LDA on r2SCAN+rVV10 geometries predicts that a free-standing HfO2 slab (parent phase: monoclinic P21/c, orientation: (-101), cation layers: 8) (surface loading of 1 HF for every 35 Å² of each face) (remark: not checked against measurements; sensitive to the arrangement of H) has a magnitude of the vacuum-level offset between the two faces of 0.01 eV.
PBEsol on r2SCAN+rVV10 geometries gives a free-standing (-111) film of 5 cation layers cut from monoclinic (P21/c) Hf0.5Zr0.5O2 (Hf and Zr in alternate planes, with 4 H2O taken up on each face per 44 Å² cell) (remark: not checked against measurements; some molecules are loosely bound and turn easily; sensitive to the arrangement of H) a magnitude of the vacuum-level offset between the two faces of 0.02 eV.
r2SCAN+rVV10 predicts that a free-standing ZrO2 slab (parent phase: monoclinic P21/c, orientation: (111), cation layers: 8) (surface loading of 4 H2O for every 49 Å² of each face) (remark: not checked against measurements; sensitive to the arrangement of H) has a magnitude of the vacuum-level offset between the two faces of 0.00 eV and an ionisation energy minus that of the adsorbate-free film (taken from the bulk valence band edge, mean of both sides) of -0.82 eV.
LDA on r2SCAN+rVV10 geometries gives a freestanding anatase-phase (I41/amd) TiO2 nanosheet with (101) faces and 4 cation layers (double-sided adsorption, 2 H2O per side per (2×1) cell of 39 Å²) (remark: not checked against measurements; sensitive to the arrangement of H) a magnitude of the vacuum-level offset between the two faces of 0.01 eV.